Calculations on Sr₂ZnPN (P2₁/m, monoclinic) with r2SCAN+SOC yield an intrinsic thermopower at 600 K with a scattering rate proportional to the density of states of 855 uV/K and an intrinsic thermopower at 900 K with a scattering rate proportional to the density of states of 586 uV/K.

With HSE06+SOC, we obtain for Cu₂HgSiTe₂S₂ (C2, monoclinic) an intrinsic thermopower at 600 K with a scattering rate proportional to the density of states of -728 uV/K and an intrinsic thermopower at 900 K with a scattering rate proportional to the density of states of -500 uV/K.

With r2SCAN+SOC, we obtain for Cd₂SnSiAs₄ (I4̄2m, tetragonal) (remark: The undoped crystal's own electrons and holes change the coefficient by 10 μV/K or more up to 10¹⁹ per cm³ at 300 K, up to 10²⁰ at 600 K and up to 10²⁰ at 900 K, and the second set's often at heavier doping and lower temperature too. Those values, of which some even have their sign reversed, hang on the gap, and on giving electrons and holes the same relaxation time. r2SCAN usually makes a gap too narrow) an intrinsic thermopower at 300 K with a scattering rate proportional to the density of states of -95 uV/K, an intrinsic thermopower at 600 K with a scattering rate proportional to the density of states of -100 uV/K and an intrinsic thermopower at 900 K with a scattering rate proportional to the density of states of -88 uV/K.

Calculations on Bi₂TeSe₂ (R3m, rhombohedral) with HSE06+SOC yield an intrinsic thermopower at 300 K with a scattering rate proportional to the density of states of -89 uV/K, an intrinsic thermopower at 600 K with a scattering rate proportional to the density of states of -79 uV/K and an intrinsic thermopower at 900 K with a scattering rate proportional to the density of states of -66 uV/K.

With r2SCAN+SOC, we obtain for LiSi2B (P42/nmc) an intrinsic thermopower at 900 K with a scattering rate proportional to the density of states of 688 uV/K.

Calculations on YAg₃Se₃ (R3̄, rhombohedral) with r2SCAN+SOC (remark: The undoped crystal's own electrons and holes change the coefficient by 10 μV/K or more up to 10¹⁸ per cm³ at 900 K, and the second set's often at heavier doping and lower temperature too. Those values hang on the gap, and on giving electrons and holes the same relaxation time. r2SCAN usually makes a gap too narrow. HSE06 gives these bands a gap of 1.49 eV) yield an intrinsic thermopower at 600 K with a scattering rate proportional to the density of states of -865 uV/K and an intrinsic thermopower at 900 K with a scattering rate proportional to the density of states of -575 uV/K.

With r2SCAN+SOC, we obtain for Cu₂HgGeTe₂S₂ (Fmm2, orthorhombic) (remark: The undoped crystal's own electrons and holes change the coefficient by 10 μV/K or more up to 10²⁰ per cm³ at 300 K, up to 10²⁰ at 600 K and up to 10²¹ at 900 K, and the second set's often at heavier doping and lower temperature too. Those values, of which some even have their sign reversed, hang on the overlap, and on giving electrons and holes the same relaxation time. r2SCAN can close a real gap. HSE06 gives these bands a gap of 0.40 eV) an intrinsic thermopower at 300 K with a scattering rate proportional to the density of states of -90 uV/K, an intrinsic thermopower at 600 K with a scattering rate proportional to the density of states of -80 uV/K and an intrinsic thermopower at 900 K with a scattering rate proportional to the density of states of -71 uV/K.

With r2SCAN+SOC, we obtain for Bi₄SiSe₇ (P3̄m1, trigonal) (remark: The undoped crystal's own electrons and holes change the coefficient by 10 μV/K or more up to 10¹⁹ per cm³ at 300 K, up to 10²⁰ at 600 K and up to 10²¹ at 900 K, and the second set's often at heavier doping and lower temperature too. Those values, of which some even have their sign reversed, hang on the gap, and on giving electrons and holes the same relaxation time. r2SCAN usually makes a gap too narrow. HSE06 gives these bands a gap of 0.22 eV) an intrinsic thermopower at 300 K with a scattering rate proportional to the density of states of -172 uV/K, an intrinsic thermopower at 600 K with a scattering rate proportional to the density of states of -88 uV/K and an intrinsic thermopower at 900 K with a scattering rate proportional to the density of states of -67 uV/K.